[ωB97M-V/SMD//B3LYP-D4] third transition state in the aqueous cleavage of the Si-F bond of Si(OH)3-F by water, 4 further explicit waters, in pure water, associative path; at this point: Si-F breaks: bond order (Wiberg) of the Si–F linkage to the departing fragment = 0.20, IAO charge on the central Si atom = 1.92 e, IAO-derived partial atomic charge on the F being displaced = -0.71 e
[ωB97M-V/SMD//B3LYP-D4] third transition state in the aqueous cleavage of the Si-F bond of Si(OH)3-F by acid hydrolysis with H3O⁺, 6 further explicit waters, etchant at 1 mol/L, associative path; at this point: Si-F breaks and 2 H transfers: bond order (Wiberg) of the Si–F linkage to the departing fragment = 0.23, IAO charge on the central Si atom = 1.92 e, IAO-derived partial atomic charge on the F being displaced = -0.64 e